Computed values

Compound  Symmetry  Case  Functional  Remark  Result
CH4N2Se  Pmc21  -  r2SCAN+D3(BJ)  -  computed smallest direct gap 3.221 eV
SrAg2SnS3Se  P1  +1.5% uniaxial strain along [010], other dimensions held  HSE06  doubtful: a control may not isolate what it is meant to, or may not be quite as described  computed smallest direct gap 1.891 eV; energy relative to the unstrained cell 0.646 meV/atom; uniaxial stress, positive in tension 0.629 GPa
In2Mg3O6  R3m  -  HSEsol  -  computed smallest direct gap 3.120 eV; hole mass (harmonic mean over directions) 2.212 m_e
Sr2In2Se5  Ima2  -  HSE06  -  computed smallest direct gap 0.830 eV
C22Cl14  C2/m  -  r2SCAN+rVV10  -  computed smallest direct gap 1.881 eV
AlB2InP4  I-42m  -  HSE06  -  computed smallest direct gap 1.315 eV; hole mass (harmonic mean over directions) 0.289 m_e
Ge4SeSn3Te6  C2/m  -  HSE06  -  computed smallest direct gap 0.503 eV
C8H6N2O2Se4  P-1  -  HSE06+D3(BJ)  -  computed smallest direct gap 1.335 eV; hole mass (harmonic mean over directions) 0.522 m_e